Calculated properties

| Crystal | Symmetry | System | measured | Method | Remark | Surface energy [J m⁻²] |
|---|---|---|---|---|---|---|
| zinc tin antimonide (ZnSnSb₂) | P4̄m2 | (001) slab, film thickness 18.8 Å | - | PBE+D3(BJ) | doubtful: it includes the strain energy of another functional's geometry | 0.45 |
| cubic lithium sulfide(110) slab | - | film thickness 8.1 Å | - | LDA (VWN) | doubtful: it includes the strain energy of another functional's geometry | 0.63 |
| alpha-hafnium(101̄0) slab | - | film thickness 13.7 Å | - | PET-OMat-S (machine-learned potential) | - | 1.98 |
| ZrGeTe(100) slab | P4/nmm | film thickness 3.8 Å | - | GGA-PBE | - | 0.73 |
| CdZn₂SSe₂(112̄0) slab | P3m1 | film thickness 6.0 Å | - | PBEsol+D3 | doubtful: it includes the strain energy of another functional's geometry | 0.72 |
| TaW₃Si₈(010) slab | Cmmm | film thickness 7.9 Å | - | GGA-PBEsol | - | 2.58 |
| TiGeSi(001) slab | C2/c | film thickness 4.3 Å | - | PET-OMAD-S (machine-learned potential) | - | 1.68 |
| Si₂CGe(112̄0) slab | P3m1 | film thickness 3.4 Å | - | GGA-PBE | doubtful: it includes the strain energy of another functional's geometry | 0.40 |
| In₃Al₂P₄Sb(010) slab | Cm | film thickness 6.2 Å | - | GGA-PBE | doubtful: it includes the strain energy of another functional's geometry | 0.61 |
| ordered GaAs₀.₅P₀.₅(010) slab | Cm | film thickness 5.9 Å | - | MACE-MPA-0+D3(BJ) (machine-learned potential) | - | 0.85 |
| NaSn₂As₂(112̄0) slab | R3̄m | film thickness 4.1 Å | - | CHGNet 0.3.0 (machine-learned potential) | - | 0.25 |
| gallium (Ga) | R3̄m | (0001) slab, film thickness 18.4 Å | Ga (Cmce): mean surface energy = 0.77 J/m² (293 K) | rev-vdW-DF2 | doubtful: it includes the strain energy of another functional's geometry | 0.73 |
| InBi | P63/mmc | (11-20) surface, 6.5 Å film | - | r²SCAN | doubtful: it includes the strain energy of another functional's geometry | 0.35 |
| GaAl4P4As | Cm | (010) surface, 3.9 Å film | - | LDA | doubtful: it includes the strain energy of another functional's geometry | 0.83 |
| NiCu2 | Immm | (010) surface, 3.5 Å film | - | EAM (force field) | - | 2.56 |
| VNbN₂(112̄0) slab | P6̄m2 | film thickness 5.7 Å | - | GGA-PBEsol | - | 3.10 |
| t-tellurium(0001) slab | - | film thickness 11.9 Å | - | r²SCAN | doubtful: it includes the strain energy of another functional's geometry | 0.42 |
| ordered Hf₀.₅Ti₀.₅Si₂(110) slab | F222 | film thickness 4.2 Å | - | PET-OMat-S (machine-learned potential) | - | 1.79 |
| wurtzite magnesium telluride(112̄0) slab | - | film thickness 20.5 Å | - | MACE-MPA-0+D3(BJ) (machine-learned potential) | - | 0.46 |
| Fe2P-type Pt₂Ge(101̄0) slab | - | film thickness 5.9 Å | - | GGA-PBEsol | - | 1.64 |
| zinc-blende aluminum nitride(110) slab | - | film thickness 15.6 Å | - | MEAM (force field) | - | 1.80 |
| TiNbGe₂(010) slab | Cmmm | film thickness 7.0 Å | - | r²SCAN | doubtful: it includes the strain energy of another functional's geometry | 1.11 |
| AgAl₃(100) slab | C2/m | film thickness 9.6 Å | - | PET-OMat-S (machine-learned potential) | - | 0.64 |
| Sc₂S₂Se(100) slab | I4̄m2 | film thickness 7.6 Å | - | LDA | - | 0.59 |